Q: What does HSE06 on r2SCAN geometries give for a Ga atom (bonded to 4 O at 1.79 to 1.92 Å) in In-Ga-Zn oxide (amorphous, 1:1:2 metal atomic ratio) (defect-free, quenched sample 7) (remark: such values missed their lab check; a learned potential made the glass)?
A: The quadrupole coupling C_Q of ⁷¹Ga is 28.0 MHz.

Task: estimate the HSE06 on r2SCAN geometries result for a Ga atom (bonded to 5 O; to 4 O without the defect; 3.62 Å from the defect) at an O vacancy holding one H (charge +1; as H on metal; the missing O was bonded to 3 Ga; nearest metals Ga at 1.7 Å, Ga at 1.8 Å, Ga at 2.6 Å, Ga at 3.3 Å and Ga at 3.4 Å) in amorphous Ga-Zn-O with Ga:Zn = 5:1 (remark: such values missed their lab check; a learned potential made the glass; includes a lasting rearrangement of the glass).
Answer: quadrupole coupling C_Q of ⁷¹Ga -21.7 MHz

Task: estimate the HSE06 on r2SCAN geometries result for a Ga atom (bonded to 4 O at 1.81 to 1.90 Å) (the 2nd highest in coupling of 3 such) in In-Ga-Zn oxide (amorphous, 1:4:1 metal atomic ratio) (defect-free, quenched sample 6) (remark: such values missed their lab check; a learned potential made the glass; the sign means little, as η is near 1).
Answer: quadrupole coupling C_Q of ⁷¹Ga 14.6 MHz

Task: estimate the HSE06 on r2SCAN geometries result for a Ga atom (bonded to 4 O; 3.96 Å from the defect) at an O vacancy (charge 0; the missing O was bonded to 3 Ga; nearest metals Ga at 1.6 Å, Ga at 1.6 Å, Ga at 2.7 Å, Ga at 3.1 Å and Ga at 3.6 Å) in Ga<sub>2</sub>O<sub>3</sub> with an amorphous structure (remark: such values missed their lab check; a learned potential made the glass).
Answer: quadrupole coupling C_Q of ⁷¹Ga -25.2 MHz

Q: What does DFT (r2SCAN) give for a Ga atom (bonded to 6 O; 2.79 Å from the defect) at interstitial H (charge +1; as a hydroxyl; nearest metals In at 2.5 Å, In at 2.6 Å, In at 2.8 Å, Ga at 2.8 Å and In at 3.1 Å) in amorphous In-Ga-O with In:Ga = 2:1 (remark: such values missed their lab check; a learned potential made the glass)?
A: The quadrupole coupling C_Q of ⁷¹Ga is 8.5 MHz and the field-gradient asymmetry η is 0.88.

Q: What does DFT (r2SCAN) give for a Ga atom (bonded to 4 O; 3.53 Å from the defect) at an O vacancy holding one H (charge -1; as H on metal; the missing O was bonded to 3 Ga; nearest metals Ga at 1.5 Å, Ga at 2.0 Å, Zn at 2.7 Å, Ga at 2.8 Å and Zn at 3.4 Å) in amorphous Ga-Zn-O with Ga:Zn = 2:1 (remark: such values missed their lab check; a learned potential made the glass; metals trap two of the electrons)?
A: The quadrupole coupling C_Q of ⁷¹Ga is 22.2 MHz and the field-gradient asymmetry η is 0.58.

Q: What does DFT (r2SCAN) give for a Ga atom (bonded to 5 O at 1.83 to 2.01 Å) in In-Ga-Zn oxide (amorphous, 1:2:1 metal atomic ratio) (defect-free, quenched sample 8) (remark: such values missed their lab check; a learned potential made the glass)?
A: The quadrupole coupling C_Q of ⁷¹Ga is -8.5 MHz and the field-gradient asymmetry η is 0.10.

Q: What does DFT (r2SCAN) give for a Ga atom (bonded to 4 O; 3.84 Å from the defect) at an O vacancy holding one H (charge -1; as H on metal; the missing O was bonded to 1 Ga and 2 Zn; nearest metals Zn at 1.5 Å, Zn at 2.1 Å, Ga at 2.7 Å, Ga at 2.9 Å and Ga at 3.4 Å) in amorphous Ga-Zn-O with Ga:Zn = 1:1 (remark: such values missed their lab check; a learned potential made the glass; metals trap two of the electrons)?
A: The quadrupole coupling C_Q of ⁷¹Ga is -17.5 MHz and the field-gradient asymmetry η is 0.72.

Task: estimate the LAK on r2SCAN geometries result for a Ga atom (bonded to 5 O; 2.93 Å from the defect) at interstitial H (charge +1; as a hydroxyl; nearest metals Ga at 2.5 Å, In at 2.6 Å, Ga at 2.6 Å, In at 2.7 Å and In at 2.8 Å) in In-Ga-Zn oxide (amorphous, 3:2:1 metal atomic ratio) (remark: such values missed their lab check; a learned potential made the glass).
Answer: quadrupole coupling C_Q of ⁷¹Ga 19.3 MHz

Task: estimate the HSE06 on r2SCAN geometries result for a Ga atom (bonded to 4 O; to 5 O without the defect; 3.31 Å from the defect) at an O vacancy with one H 2.3 Å away (charge -1; as H on metal; the missing O was bonded to 1 In and 3 Ga; the metals nearest to the vacant site are Ga at 1.6 Å, Ga at 1.7 Å, Ga at 2.3 Å, In at 2.7 Å and Ga at 3.3 Å) in amorphous In-Ga oxide (In:Ga = 1:2) (remark: such values missed their lab check; a learned potential made the glass; metals trap two of the electrons, and in HSE06 such forms are almost never as stable as charge +1).
Answer: quadrupole coupling C_Q of ⁷¹Ga -14.7 MHz

Q: What does DFT (r2SCAN) give for a Ga atom (bonded to 5 O; to 4 O without the defect; 2.46 Å from the defect) at interstitial H (charge -1; as a hydroxyl; nearest metals Ga at 2.5 Å, Zn at 2.7 Å, Ga at 2.8 Å, Zn at 2.9 Å and In at 2.9 Å) in In-Ga-Zn oxide (amorphous, 1:3:6 metal atomic ratio) (remark: such values missed their lab check; a learned potential made the glass; metals trap two of the electrons, and in HSE06 such forms are almost never as stable as charge +1; includes a lasting rearrangement of the glass)?
A: The quadrupole coupling C_Q of ⁷¹Ga is -11.5 MHz and the field-gradient asymmetry η is 0.63.

Task: estimate the LAK on r2SCAN geometries result for a Ga atom (neighbours O at 1.83, 1.84, 1.99 and 2.26 Å; H at 1.57 Å; nearest metal In at 3.05 Å; 1.57 Å from the defect) at interstitial H (charge -1; as H on metal; nearest metals Ga at 1.6 Å, In at 2.1 Å, Ga at 3.0 Å, Ga at 3.0 Å and Ga at 3.3 Å) in amorphous In-Ga-O with In:Ga = 1:5 (remark: such values missed their lab check; a learned potential made the glass; usually not the lowest form at this charge; the sign means little, as η is near 1).
Answer: quadrupole coupling C_Q of ⁷¹Ga -24.7 MHz and field-gradient asymmetry η 0.95

Task: estimate the HSE06 on r2SCAN geometries result for a Ga atom (bonded to 4 O; 1.68 Å from the defect) at an O vacancy (charge 0; the missing O was bonded to 2 In and 1 Ga; nearest metals In at 1.6 Å, Ga at 1.7 Å, In at 2.4 Å, Zn at 3.3 Å and In at 3.6 Å) in In-Ga-Zn oxide (amorphous, 5:1:6 metal atomic ratio) (remark: such values missed their lab check; a learned potential made the glass; it may ionize in a larger cell).
Answer: quadrupole coupling C_Q of ⁷¹Ga 11.1 MHz

Task: estimate the HSE06 on r2SCAN geometries result for a Ga atom (bonded to 4 O; 3.56 Å from the defect) at an O vacancy (charge +2; the missing O was bonded to 2 In, 1 Ga and 1 Zn; nearest metals Zn at 2.2 Å, In at 2.3 Å, In at 2.3 Å, Ga at 2.9 Å and Ga at 3.2 Å) in In-Ga-Zn oxide (amorphous, 1:3:2 metal atomic ratio) (remark: such values missed their lab check; a learned potential made the glass; the sign means little, as η is near 1).
Answer: quadrupole coupling C_Q of ⁷¹Ga -18.5 MHz

Task: estimate the HSE06 on r2SCAN geometries result for a Ga atom (bonded to 4 O; 3.69 Å from the defect) at an O vacancy (charge 0; the missing O was bonded to 4 Zn; nearest metals Zn at 1.5 Å, Zn at 1.8 Å, Zn at 1.9 Å, Zn at 2.5 Å and Zn at 3.3 Å) in amorphous Ga-Zn-O with Ga:Zn = 1:5 (remark: such values missed their lab check; a learned potential made the glass).
Answer: quadrupole coupling C_Q of ⁷¹Ga 13.0 MHz

Task: estimate the DFT (r2SCAN) result for a Ga atom (bonded to 5 O at 1.88 to 1.99 Å) in In-Ga-Zn oxide (amorphous, 4:1:1 metal atomic ratio) (defect-free, quenched sample 5) (remark: such values missed their lab check; a learned potential made the glass).
Answer: quadrupole coupling C_Q of ⁷¹Ga 21.8 MHz and field-gradient asymmetry η 0.28

Q: What does LAK on r2SCAN geometries give for a Ga atom (bonded to 5 O and 1 H; to 5 O without the defect; 1.72 Å from the defect) at interstitial H (charge -1; as H on metal; nearest metals Zn at 1.7 Å, Ga at 1.7 Å, Zn at 2.7 Å, Zn at 3.0 Å and Zn at 3.1 Å) in amorphous Ga-Zn-O with Ga:Zn = 1:2 (remark: such values missed their lab check; a learned potential made the glass; usually not the lowest form at this charge)?
A: The quadrupole coupling C_Q of ⁷¹Ga is 16.2 MHz.

Task: estimate the DFT (r2SCAN) result for a Ga atom (bonded to 4 O; 3.89 Å from the defect) at an O vacancy holding one H (charge +1; as H on metal; the missing O was bonded to 3 In and 1 Ga; nearest metals Ga at 1.9 Å, In at 2.3 Å, In at 2.6 Å, In at 2.7 Å and Ga at 3.6 Å) in amorphous In-Ga-O with In:Ga = 1:1 (remark: such values missed their lab check; a learned potential made the glass).
Answer: quadrupole coupling C_Q of ⁷¹Ga 19.9 MHz and field-gradient asymmetry η 0.19

Task: estimate the HSE06 on r2SCAN geometries result for a Ga atom (bonded to 4 O; 2.92 Å from the defect) at interstitial H (charge +1; as a hydroxyl; nearest metals Ga at 2.5 Å, In at 2.7 Å, Ga at 2.9 Å, In at 3.1 Å and Zn at 3.1 Å) in amorphous InGaZnO4 (cooled at 3 K/ps) (remark: such values missed their lab check; a learned potential made the glass).
Answer: quadrupole coupling C_Q of ⁷¹Ga 20.9 MHz

Task: estimate the DFT (r2SCAN) result for a Ga atom (bonded to 5 O; 2.53 Å from the defect) at interstitial H (charge +1; as a hydroxyl; nearest metals Zn at 2.3 Å, Zn at 2.4 Å, Ga at 2.4 Å, Ga at 2.5 Å and In at 3.0 Å) in In-Ga-Zn oxide (amorphous, 2:3:1 metal atomic ratio) (remark: such values missed their lab check; a learned potential made the glass).
Answer: quadrupole coupling C_Q of ⁷¹Ga 21.4 MHz and field-gradient asymmetry η 0.74